Computed values

Formula, Space group, Method, Result
yttrium manganese sulfide (Y2MnS4), "Fd-3m, #227", PET-OMat-S (machine-learned potential), G_H 24.32 GPa; Young's modulus (Voigt–Reuss–Hill average) 64.81 GPa; second-order elastic constant C11 89.10 GPa; second-order elastic constant C12 52.31 GPa; second-order elastic constant C44 29.31 GPa; ν (Hill average) 0.333
Hf2Cu2SnSiAs2, P-4m2, PBEsol, second-order elastic constant C33 183.2 GPa; second-order elastic constant C44 71.06 GPa; ν (Hill average) 0.265; longitudinal sound velocity v_l (polycrystalline) 4.834 km/s; polycrystalline transverse sound velocity 2.734 km/s; elastic-constant Debye temperature T_D 355.2 K